Calculated properties

r²SCAN gives TaPt5 in P2/m a volume of 16 Å³ per atom.